Compound & Space group & Case & Method & Remark & Result \\
\hline
dizirconium carbide (Zr$_{2}$C) & C2/m, no. 12 & sulfur replacing carbon, 1/12 substitution & GGA-PBEsol & - & D(E) averaged from about 0.4 eV below to about 0.4 eV above E$_{F}$ 0.584 states/eV per atom \\
Ag6Sn5 & C2/m & neutral Sn vacancy (4-fold site), 33-atom cell, Ag-rich & r²SCAN & doubtful & E$_{form}$ 0.48 eV \\
Cu$_{3}$SbSe$_{4}$ & I$\bar{4}$2m, no. 121 & rhenium replacing copper (site 2 of 2), 1/12 substitution & optB88-vdW & - & D(E) averaged from about 0.4 eV below to about 0.4 eV above E$_{F}$ 0.422 states/eV per atom \\
scheelite-type barium tungsten oxide & - & (001)-oriented surface, 6.3-Å-thick slab & HSE06@PBE & - & computed E$_{g}$ (direct) 6.454 eV \\
Co2NiAl3 & P4/mmm & neutral Al vacancy (next to 4 Co and 4 Ni), 24-atom cell, from the pure elements & LDA & doubtful: it includes the strain energy of another functional's geometry & E$_{form}$ 3.19 eV \\
CuCoS$_{2}$ & R$\bar{3}$m, no. 166 & (11$\bar{2}$0)-oriented surface, 14.9-Å-thick slab & HSE06 & - & computed band gap 1.26 eV \\
RbFe$_{2}$Te$_{3}$ & Cmcm, no. 63 & - & TM & - & D(E) averaged from about 0.4 eV below to about 0.4 eV above E$_{F}$ 0.661 states/eV per atom; maximum atom-resolved spin moment 2.432 μ_B \\
MnRhNiAl & F$\bar{4}$3m, no. 216 & (110)-oriented surface, 6.2-Å-thick slab & GGA-PBEsol & - & mean NN distance 2.481 Å; distance between the top and bottom atomic planes of the slab 4.299 Å; minimum interatomic distance 2.403 Å \\